DFT results

Rb2SnBrI3 in Immm by PET-OMat-S (machine-learned potential) → lowest optical phonon at the zone centre (negative if imaginary) -26.32 cm⁻¹
Cu2CdI4 (copper cadmium iodide) in I-42m, No. 121 by DSH → calculated smallest direct gap 3.778 eV
ordered Ba0.5Sr0.5Ni2 in Immm, No. 71 by HSE06 → formation energy 0.14 eV per atom
ordered ZrTe0.75Se0.25 in I4mm, No. 107 by rVV10 → calculated band gap 0.00 eV
Pd5AgS in P4/mmm by HSE06 → elastic constant C44 14.97 GPa, Poisson's ratio (Hill average) 0.400, longitudinal speed of sound in a polycrystal 4.307 km/s, transverse speed of sound in a polycrystal 1.759 km/s, elastic Debye temperature 238.2 K
CdSn4S5 (cadmium tin sulfide) in I4, No. 79 by PBEsol → bulk modulus 56 GPa
RuPd5 intermetallic in P-62m, No. 189 by SevenNet-l3i5 (machine-learned potential) (remark: without LO-TO splitting) → highest zone-center phonon frequency 201 cm⁻¹
CrMn2Ni intermetallic in Fm-3m, No. 225, (001)-plane biaxial strain: +2.4% by PBEsol+SOC (remark: doubtful) → density of states within about 0.2 eV of the Fermi level 1.084 states/eV per atom, largest spin moment on one atom 2.504 μB, largest orbital moment on one atom, in size 0.043 μB
Al3P2As in Imm2, No. 44 by PET-OMAD-S (machine-learned potential) (remark: without LO-TO splitting) → highest zone-center phonon frequency 428 cm⁻¹
RhAsSe in P213 by PBEsol+DMFT → calculated band gap 1.14 eV
Ge2S3 in R-3m by r2SCAN+rVV10 (remark: without LO-TO splitting) → highest zone-center phonon frequency 354 cm⁻¹
Fr2TlInBr6 (francium thallium indium bromide) in Fm-3m, No. 225 by r2SCAN+SOC → mean electron effective mass 0.32 electron masses
Co3Al2Ge (cobalt aluminum germanide) in Cmmm, No. 65, lattice fixed to that of Co3Ga2Ge by PBEsol → lowest optical phonon at the zone centre (negative if imaginary) 129.7 cm⁻¹
Cr4Pd intermetallic in Fmmm, No. 69, lattice fixed to that of V4Pd by r²SCAN → lowest optical phonon at the zone centre (negative if imaginary) -66.83 cm⁻¹
Hf3CN2 in I4/mmm, No. 139 by r²SCAN → density of states within about 0.2 eV of the Fermi level 0.226 states/eV per atom, shear modulus (Hill average) 199.0 GPa, Young's modulus (Hill average) 481.7 GPa, elastic constant C11 539.0 GPa, elastic constant C12 184.4 GPa, elastic constant C13 120.7 GPa
ordered Sr0.5Ba0.5Al in Amm2, No. 38 by LDA → volume 33.1 Å³ per atom
Rb2LiBi intermetallic in Cmcm, No. 63, (001)-plane biaxial strain: -1% by r²SCAN (remark: without LO-TO splitting) → highest zone-center phonon frequency 416 cm⁻¹
B2 AuMg in Pm-3m, +0.75% biaxial strain in the (001) plane by r²SCAN → density of states within about 0.2 eV of the Fermi level 0.270 states/eV per atom, mean Fermi velocity 14.04 10⁵ m/s, energy relative to the unstrained cell 0.252 meV/atom, mean in-plane stress, positive in tension 0.365 GPa
Hf3Sn intermetallic in Pm-3m, No. 221, lattice fixed to that of Ti3Sn by SevenNet-l3i5 (machine-learned potential) (remark: without LO-TO splitting) → highest zone-center phonon frequency 193 cm⁻¹
Sr2SCl2 in P-3m1, on the lattice of Ca2SCl2 by HSE06+D3 (remark: without LO-TO splitting) → highest zone-center phonon frequency 278 cm⁻¹
rock-salt calcium telluride by PBE0 → calculated smallest direct gap 4.337 eV
Mg2Ga2O5 in R3m by LDA → volume 10.6 Å³ per atom
Nb3Co intermetallic in Pm-3n, No. 223 by MACE-MPA-0 (machine-learned potential) → shear modulus (Hill average) 67.80 GPa, Young's modulus (Hill average) 183.3 GPa, elastic constant C11 361.7 GPa, elastic constant C12 128.3 GPa, elastic constant C44 46.36 GPa, Poisson's ratio (Hill average) 0.352
niobium metal (Nb) in Fddd, No. 70, at 3 gigapascals by MEAM (force field) (remark: doubtful: it relaxed to a cell whose proportions differ from the given one's by over 8%) → lowest optical phonon at the zone centre (negative if imaginary) 77.04 cm⁻¹